Task: estimate the r²SCAN+rVV10//rev-vdW-DF2 result for SiF* on Ru(0001) (remark: the same calculation in rev-vdW-DF2 missed its lab check).
Answer: formation energy (against HF(g), SiH4(g) and H2(g)) -3.09 eV

Q: What does ωB97M-V//r²SCAN+rVV10 give for an inhibitor layer of hexafluoroacetylacetone (enol) (bound by Hhfac + OH* → C5HO2F6* + H2O) on a-Al$_2$O$_3$ slab with 7.2 surface OH per nm² (surface cell area 1.11 nm²) (remark: r2SCAN+rVV10 missed its lab check on layers' densities and losses; one patch of a glass that a learned potential made; the slab has a lower form)?
A: The saturation coverage (until sites run out or further molecules gain over 1.0 eV less than the first) is 1.8 molecules per nm².

Q: What does HSE06 give for a Si dangling bond (backed by three O) with added F near the interface of nitrided SiO2 on Si(001) (5.9 angstroms inside the SiO$_2$ (amorphous) from interface 1) (remark: one site in one model; shallow levels aren't counted; a lower structure may be missing)?
A: The stable charge across the gap of Si is 0.00 e.

Q: What does r2SCAN give for ZrO$_2$ in the monoclinic P21/c phase with cation-site fractions of 3.12% Ga and 3.12% Sc and a compensating O-site vacancy fraction of 1.56% (σ = 0, single SQS configuration, Zr$_{30}$GaScO$_{63}$) (remark: not checked against measurements)?
A: The shortest edge of the pseudocubic cell is 5.155 Å, the middle edge of the pseudocubic cell is 5.211 Å and the longest edge of the pseudocubic cell is 5.314 Å.

Task: estimate the LAK on r²SCAN geometries result for an O atom (neighbours Ga at 1.84 Å (which has 4 O), Zn at 1.87 Å (4 O), Zn at 1.99 Å (4 O); 2.63 Å from the defect) at an O vacancy (charge +2; the missing O was bonded to 1 Ga and 2 Zn; nearest metals Zn at 2.1 Å, Ga at 2.5 Å, Zn at 2.5 Å, Ga at 2.6 Å and Ga at 3.7 Å) in a-Ga-Zn-O (cation ratio Ga:Zn = 1:2) (remark: such values missed their lab check; a learned potential made the glass).
Answer: quadrupole coupling C_Q of ¹⁷O 5.08 MHz and field-gradient asymmetry η 0.42

Q: What does r²SCAN-D4/SMD//B3LYP-D4 with 12 explicit outer waters give for the aqueous ligand substitution [VO(O$_2$)$_2$(H$_2$O)]⁻ + H$_2$O$_2$ → [VO(H$_2$O$_2$)(O$_2$)$_2$]⁻ + H$_2$O (ligand, in any protonation state: peroxide) (remark: not checked against measurements, and ωB97M-V/SMD's mean absolute error on binding constants is 1.8 log units)?
A: The log10 of the equilibrium constant at 25 °C is -2.8.

Task: estimate the ωB97M-V//PBE0-D3(BJ) result for the gas-phase reaction Cu(OiPr) → Cu(OH) + propene (remark: not checked against measurements).
Answer: reaction enthalpy at 298 K 57.7 kJ/mol, Gibbs energy of reaction at 298 K and 1 bar 7 kJ/mol, Gibbs energy of reaction at 500 K and 1 bar -29 kJ/mol and Gibbs energy of reaction at 700 K and 1 bar -64 kJ/mol

Q: What does r2SCAN give for a Zn atom (bonded to 5 O; to 4 O without the defect; 2.74 Å from the defect) at interstitial H (charge -1; as a hydroxyl; nearest metals Zn at 2.5 Å, Zn at 2.5 Å, Zn at 2.7 Å, Zn at 3.2 Å and Zn at 3.6 Å) in low-density amorphous structure of InGaZnO$_4$ at 5.53 grams per cubic centimetre (remark: not checked against measurements; a learned potential made the glass; it may ionize in a larger cell; metals trap two of the electrons, and in HSE06 such forms are almost never as stable as charge +1; includes a lasting rearrangement of the glass; without the cell's charged background, about 0.2 eV higher per unit of positive charge; with the core hole its sign may differ)?
A: The initial-state Zn 1s binding-energy shift (relative to its element's mean in the defect-free film) is -0.68 eV and the initial-state Zn 1s binding-energy shift (relative to the same atom without the defect) is -0.30 eV.

Task: estimate the PBEsol result for perovskite (SrTiO$_3$)_4 containing 1 substitutional Hf at Ti positions (single-domain (001) thin film, 0% in-plane biaxial strain, P1 structure, pseudocubic notation with a ≤ b, 0 K, strain held fixed) (remark: the same calculation in r2SCAN+rVV10 missed its lab check; for one orientation of the dopants; the cell is polar, so this may be a frozen ferroelectric's response; omits the quantum motion that keeps real SrTiO3 non-polar).
Answer: lowest principal static permittivity 51.5, middle principal static permittivity 76.6 and highest principal static permittivity 95.4

Task: estimate the HSE06 on r²SCAN geometries result for Zn on Ga's site at the Ga core of the 90° Shockley partial in GaAs (F-43m) (Burgers vector 1/6⟨112⟩, line along ⟨110⟩, glide plane (111), core structure: glide set, with the double-period reconstruction, one defect per 16.0 Å of line) (remark: the same calculation in r2SCAN missed its lab check in Si; includes the potential of a charged line, which depends on the cell).
Answer: binding energy to the dislocation (positive if they attract, Fermi level at mid-gap, charge +1 at the core and -1 in the bulk) 0.26 eV and binding energy to the dislocation (positive if they attract, charge -1) -0.03 eV

Task: estimate the harmonic transition-state theory on optB88-vdW//rev-vdW-DF2 result for the reaction Ni(PF3)4* → Ni(PF3)3* + PF3* on Al/Ni-terminated NiAl(110) precovered with 4.9 Al(CH3) per nm² (supercell area of 1.64 nm²) (remark: the same calculation in rev-vdW-DF2 missed its lab check on clean surfaces' barriers; any barrier to entering the layer is left out; only an estimate, as no saddle converged).
Answer: log10 of the reaction probability per collision from the gas (300 °C, if the layer doesn't block it) -4.1

Q: What does transition-state theory on optB88-vdW//r²SCAN+rVV10 give for the reaction MoO2Cl2 → MoO2Cl* + Cl* at a full inhibitor layer of diethyl sulfide (bound by Et2S → C2H5S* + C2H5*; 2.6 per nm²), less one molecule per cell, on bare Mo(110) (1.54 nm² cell, gas at 10 Pa) (remark: not checked against measurements; an upper limit; the reference layer relaxed to a lower form; with estimated vibrations)?
A: The log10 of the reaction probability per collision (400 °C) is 0.0.

Q: What does PBEsol (partly with r²SCAN force constants) + T-matrix and Boltzmann transport give for a Se substitutional on O (Se$_{O}$) in bixbyite In$_2$O$_3$ (Ia-3) (neutral defects at 1e20 cm⁻³) (remark: the same calculation in r2SCAN missed its lab check)?
A: The mean phonon-defect scattering rate from the force-constant change alone (0.5 THz) is 0.049 ns⁻¹, the mean phonon-defect scattering rate from the force-constant change alone (1 THz) is 0.81 ns⁻¹, the mean phonon-defect scattering rate from the force-constant change alone (1.5 THz) is 5.4 ns⁻¹, the mean phonon-defect scattering rate from the force-constant change alone (2 THz) is 34 ns⁻¹, the mean phonon-defect scattering rate from the force-constant change alone (3 THz) is 77 ns⁻¹ and the mean phonon-defect scattering rate from the force-constant change alone (4 THz) is 74 ns⁻¹.

Q: What does HSE06 on r²SCAN geometries give for an H atom (neighbours Zn at 1.56 Å (which has 3 O); nearest O at 2.58 and 2.66 Å) at interstitial H (charge -1; as H on metal; nearest metals Zn at 1.6 Å, Ga at 2.6 Å, Ga at 2.7 Å, Ga at 3.1 Å and Ga at 3.1 Å) in amorphous In-Ga-Zn oxide (In:Ga:Zn = 2:3:1) (remark: such values missed their lab check, which had only other elements; a learned potential made the glass; usually not the lowest form at this charge)?
A: The quadrupole coupling C_Q of ²H is 0.063 MHz and the field-gradient asymmetry η is 0.11.

Q: What does rev-vdW-DF2 with HSE06 band edges give for a Pd substitutional on Ge (Pd$_{Ge}$) in zinc-blende GeSi (μ$_i$ = μ$_i$(pure element) for every species) (remark: not checked against measurements)?
A: The formation energy with Fermi level in mid gap is 0.75 eV and the most stable charge with Fermi level in mid gap is 0.00 e.

Task: estimate the a mean-field microkinetic model on RPBE//rev-vdW-DF2 (worse than guessing on published processes) result for thermal ALD of Mo$_3$Si on Si-terminated Mo$_3$Si(110) using MoCl$_4$ and then SiH$_3$CH$_3$ (doses: 10 Pa for 2 s then 100 Pa for 10 s, with 5 s purges) (remark: this model missed its lab check; saturation is unsure, as dense layers rebuild the surface; no growth of Mo3Si, with solid C favoured; that may be false, as this functional puts deposition too far uphill; not yet steady).
Answer: net Mo growth per cycle (100 °C) 0.054 atoms/nm², net Si growth per cycle (100 °C) 0.0092 atoms/nm², net Mo growth per cycle (200 °C) 0.010 atoms/nm² and net Si growth per cycle (200 °C) 0.021 atoms/nm²

Q: What does ωB97M-V//ωB97X-D3(BJ) give for gaseous Fe(C4H6) (name: (butadiene)iron) (remark: spin-contaminated)?
A: The C 2p share of the orbital emptied by vertical ionization is 53 %, the Fe 4s share of the orbital emptied by vertical ionization is 38 %, the Fe 3d share of the orbital emptied by vertical ionization is 4 % and the root-mean-square radius of the orbital emptied by vertical ionization is 2.1 Å.

Q: What does CCSD(T)//ωB97X-D3(BJ) give for the bimolecular oxidative-addition reaction between IrCl(CO)$_2$(g) and H$_2$O(g) producing IrH(OH)Cl(CO)$_2$(g) (remark: the same calculation in ωB97M-V missed its lab check on transition metals' reaction enthalpies)?
A: The reaction enthalpy at 298 K is -34.0 kJ/mol.

Task: estimate the DD-PBE0 on HSE06 geometries result for vanadium (V, which isn't a vacancy) on Si's site in alpha-quartz SiO2 (P3221) (charge -1, spin 1, about C2 symmetry, nucleus: Si with 4 O at 1.58 to 1.63 Å, 3.16 Å from the atom with the most spin, mean of 2 alike, the lower in isotropic coupling's size of 2 such) (remark: the isotropic part lacks core polarization).
Answer: isotropic ²⁹Si hyperfine coupling a -4.74 MHz and axial ²⁹Si hyperfine coupling b (A∥ = a + 2b) -0.74 MHz

Task: estimate the r2SCAN result for Ga migration by the interstitial mechanism in TiSi2 (Fddd) (axes a < b < c).
Answer: Bader charge of Ga (at the transition state) -0.31 e, magnetic moment of Ga (at the transition state) 0.0 μB, relaxation volume (at the transition state) 22.0 Å³, shortest Ga-Si distance (at the transition state) 2.28 Å and shortest Ga-Ti distance (at the transition state) 2.47 Å

Task: estimate the HSE06 result for wurtzite AlN with Lu on 25% of the cation sites (stress-free, one quasi-random Al36Lu12N48 cell) (remark: this method missed its lab check).
Answer: theoretical band gap (counting any defect levels) 4.46 eV

Q: What does r²SCAN+rVV10 give for a free-standing (101) film of 5 cation layers cut from tetragonal (P42/nmc) HfO2 (indexed on a 3.6 × 3.6 × 5.2 Å cell, with 3 H2O taken up on each face per 45 Å² cell) (remark: not checked against measurements; it may have no barrier to the lower form; sensitive to the arrangement of H; only metastable; the k-mesh can miss a band edge)?
A: The electron affinity (from the bulk band edge, mean of both faces) is 1.25 eV.

Q: What does HSE06//r²SCAN+rVV10 give for the reaction H(g) → H(surface) on 4H-SiC(0001), with one H on each top Si atom, after adsorbing 12.2 H per nm² (0.98 nm² supercell) (remark: r2SCAN+rVV10 missed its lab check on metals; a rebuilt layer, which a real surface needn't reach; on the hexagonally stacked one of this polytype's two terraces)?
A: The mean reaction energy (from zero up to this coverage) is -2.08 eV.

Q: What does r²SCAN with spin–orbit coupling + Boltzmann transport with a constant mean free path give for orthorhombic SrPdIn$_4$ (Cmcm) (r2SCAN-relaxed structure, a < c < b) (remark: the same calculation in r2SCAN missed its lab check)?
A: The apparent carrier density from the size of the mean Hall coefficient at 295 K is 5.81 ×10²² cm⁻³ and the Hall mobility at 295 K per nm of mean free path is 0.619 cm²/(V s).